DFT results

When a Zn atom (bonded to 4 O; 3.11 Å from the defect) at an O vacancy holding two H (charge +2; as one H on metal and a hydroxyl; the missing O was bonded to 1 In, 1 Ga and 1 Zn; nearest metals Ga at 1.6 Å, Zn at 2.0 Å, Zn at 3.0 Å, In at 3.0 Å and In at 3.6 Å) in InGaZnO4 in a low-density amorphous state at 5.24 g/cm³ is calculated with LAK on r²SCAN geometries (remark: such values missed their lab check; a learned potential made the glass), the quadrupole coupling C_Q of ⁶⁷Zn is 32.0 MHz.